formula	symmetry	case	theory	remark	ionization potential [eV]
Zr2TiSnN4Cl4	Fmm2	sheet, 3 layers	r2SCAN+D3(BJ)	doubtful	6.82
brucite-type CdH2O2	-	sheet, 4-layer-thick film	r²SCAN	-	4.46
SiO2	-	(110) film, thickness t ≈ 11 Å	GGA-PBE	-	7.88
CdHgZnSe3(11-20)	P3m1	film 6.3 angstroms in thickness	GGA-PBEsol	-	5.54
CsLiBr2(100)	P4/nmm	film 13.1 angstroms in thickness	GGA-PBE	-	5.94
GeSiO4(010)	P21/c	film 6.5 angstroms in thickness	GGA-PBEsol	-	8.52
WTiO4(001)	P2/c	film 9.8 angstroms in thickness	GGA-PBE	-	5.20
TiSn3S7Se	-	sheet	GGA-PBE	-	6.48